the gas-phase reaction Zn(NEtMe)2 + H2S → Zn(NEtMe)(SH) + HNEtMe was studied in PBE0-D3(BJ), where its magnitude of the transition state's imaginary frequency equals 64 cm-1, its S-H distance in the transition state (breaking bond) equals 1.416 Å, its Zn-N distance in the transition state (breaking bond) equals 1.864 Å, its N-H distance in the transition state (forming bond) equals 1.769 Å and its Zn-S distance in the transition state (forming bond) equals 2.946 Å. the gas-phase reaction Mg(OiPr)2 + H2O → Mg(OH)(OiPr) + iPrOH was studied in PBE0-D3(BJ), where its magnitude of the transition state's imaginary frequency equals 808 cm-1, its O-H distance in the transition state (breaking bond) equals 1.192 Å, its Mg-O distance in the transition state (breaking bond) equals 1.933 Å, its O-H distance in the transition state (forming bond) equals 1.238 Å and its Mg-O distance in the transition state (forming bond) equals 1.964 Å.